compound & space group & method & result \\
\hline
V2Pt9Au & P4/mmm & r2SCAN & distance between the nearest vanadium and platinum atoms 2.66 Å; closest Pt–Pt contact distance 2.74 Å; distance between the nearest platinum and gold atoms 2.76 Å \\
Y-Mg-Pd-In compound YMgPd$_4$In$_2$ & R$\bar{3}$m, No. 166 & r2SCAN & distance between the nearest magnesium and palladium atoms 2.70 Å; distance between the nearest palladium and indium atoms 2.77 Å; distance between the nearest yttrium and palladium atoms 2.90 Å \\
FrCoS$_2$ (francium cobalt sulfide) & Immm, No. 71 & r2SCAN+rVV10 & distance between the nearest cobalt and sulfur atoms 2.18 Å; distance between the nearest francium and sulfur atoms 3.48 Å \\
Ac$_2$Zr$_2$O$_7$ (actinium zirconium oxide) & Fd$\bar{3}$m, No. 227 & r2SCAN & distance between the nearest zirconium and oxygen atoms 2.12 Å; distance between the nearest actinium and oxygen atoms 2.38 Å \\
TiAuZn & P63/mmc & r2SCAN & distance between the nearest gold and zinc atoms 2.56 Å; closest Ti–Ti contact distance 2.79 Å \\
CuCd(SeO3)2 & P21/c & r2SCAN & distance between the nearest selenium and oxygen atoms 1.69 Å; distance between the nearest copper and oxygen atoms 1.91 Å; distance between the nearest cadmium and oxygen atoms 2.29 Å \\
La2(SO4)3 & C2/c & r2SCAN & distance between the nearest sulfur and oxygen atoms 1.46 Å; distance between the nearest lanthanum and oxygen atoms 2.43 Å \\
Ca2Pd3PtSn4 & P-4m2 & r2SCAN & distance between the nearest palladium and tin atoms 2.60 Å; distance between the nearest platinum and tin atoms 2.65 Å; distance between the nearest calcium and tin atoms 3.44 Å \\
Mg2NiIr & P4/mmm & r2SCAN & distance between the nearest magnesium and iridium atoms 2.65 Å; distance between the nearest magnesium and nickel atoms 2.65 Å \\
LaPdGeSi$_2$ & I4mm, No. 107 & r2SCAN & distance between the nearest palladium and silicon atoms 2.42 Å; distance between the nearest palladium and germanium atoms 2.52 Å; distance between the nearest lanthanum and silicon atoms 3.23 Å \\
Ba5GaI4 & I4/m & r2SCAN+rVV10 & distance between the nearest barium and gallium atoms 3.26 Å; distance between the nearest barium and iodine atoms 3.50 Å \\
Sc-Ir-Pd compound Sc$_3$IrPd$_2$ & P4/mmm, No. 123 & r2SCAN & distance between the nearest scandium and iridium atoms 2.80 Å; distance between the nearest scandium and palladium atoms 2.84 Å \\
LuNiOsSi$_2$ (lutetium nickel osmium silicide) & I$\bar{4}$m2, No. 119 & r2SCAN & distance between the nearest nickel and silicon atoms 2.34 Å; distance between the nearest osmium and silicon atoms 2.34 Å; distance between the nearest lutetium and silicon atoms 3.02 Å \\
La2CoGe2 & C2/m & r2SCAN & distance between the nearest cobalt and germanium atoms 2.44 Å; distance between the nearest lanthanum and germanium atoms 3.05 Å \\
Rb$_3$Pb$_2$NpTe$_6$ (rubidium lead neptunium telluride) & C2/m, No. 12 & r2SCAN+rVV10 & distance between the nearest neptunium and tellurium atoms 3.05 Å; distance between the nearest lead and tellurium atoms 3.22 Å; distance between the nearest rubidium and tellurium atoms 3.60 Å \\
Ca-Pd-Ag-Au compound Ca$_4$PdAgAu$_2$ & R$\bar{3}$m, No. 166 & r2SCAN & distance between the nearest calcium and palladium atoms 3.03 Å; distance between the nearest calcium and gold atoms 3.08 Å; distance between the nearest calcium and silver atoms 3.15 Å \\